First-principles data

Q: What does PBEsol on HSE06 geometries give for a Zn-on-In antisite (Zn<sub>In</sub>) in InGaZnO<sub>4</sub> in P2/m, No. 10 (Ga and Zn ordered in rows, charge 0, spin 1/2, on the In site with 6 O at a mean 2.19 Å, about C2h symmetry, nucleus: Zn with 6 O at 2.04 to 2.29 Å, part of the defect, 2.04 Å from the atom with the most spin) (remark: the isotropic part lacks core polarization)?
A: The isotropic part of the zinc-67 hyperfine coupling is -32.3 MHz and the ⁶⁷Zn dipolar hyperfine coupling T (A∥ = a<sub>iso</sub> + 2T) is -12.0 MHz.

Task: estimate the r2SCAN on HSE06 geometries result for a N-for-O substitution next to a N-for-O substitution (N<sub>O</sub>–N<sub>O</sub>) in B4 ZnO (charge +1, spin 1/2, about C1 symmetry, nucleus: Zn with 3 O at 1.92 to 1.93 Å and 1 N at 2.11 Å, 2.82 Å from the atom with the most spin) (remark: this charge is never the stable one; the isotropic part lacks core polarization).
Answer: isotropic part of the zinc-67 hyperfine coupling 32.7 MHz and ⁶⁷Zn dipolar hyperfine coupling T (A∥ = a<sub>iso</sub> + 2T) 3.26 MHz